[HSE06] As dangling bond backed by one each of As, Ga and In, with a SH group added, near the interface of Al2O3 on As-terminated In0.5Ga0.5As(001), in the In0.5Ga0.5As, 0.9 Å away from interface 1 with Al2O3, top (001) face, arsenic termination (remark: one site in one model; the carrier is trapped on other atoms nearby; the site was built around H, so may be tight; a lower structure may be missing; the passivant also bonds to other atoms; not checked against measurements): binding energy (positive if bound) relative to a free SH radical (charge 0 before and after) = 2.15 eV, binding energy (positive if bound) relative to a free SH radical (Fermi level at the VBM of In0.5Ga0.5As) = 2.15 eV
[HISS] N3≡Ga• + SH near the polar-face SiO2/GaN interface, depth 0.6 Å in the GaN, Ga-polar (0001) face against SiO2, interface 1 (remark: one site in one model; the site was built around H, so may be tight; a lower structure may be missing; the passivant also bonds to other atoms; a nearby site is lower; a lower state of another sort isn't counted; its depth differs with its charge; not checked against measurements): binding energy (positive if bound) relative to a free SH radical (charge +1 before and after) = 0.00 eV, binding energy (positive if bound) relative to a free SH radical (charge 0 before and after) = 2.96 eV, binding energy (positive if bound) relative to a free SH radical (Fermi level at mid-gap of GaN) = 1.58 eV, binding energy (positive if bound) relative to a free SH radical (Fermi level at the CBM of GaN) = 2.96 eV
[HISS] an O vacancy with added SH near the interface of amorphous Al2O3 on amorphous InGaZnO4, 0.6 Å into the amorphous Al2O3 from interface 1 (remark: one site in one model; a lower structure may be missing; the passivant doesn't stay bonded at the defect; the defect moves or rebonds away from this site; includes a wider rearrangement of the stack; its depth differs with its charge; not checked against measurements): binding energy (positive if bound) relative to a free SH radical (Fermi level at the VBM of amorphous InGaZnO4) = 5.54 eV